First-principles data

compound  symmetry  theory  magnetization M [μB/atom]
tetragonal Pt₅Ru₄V₄  I4/m  r2SCAN  0.2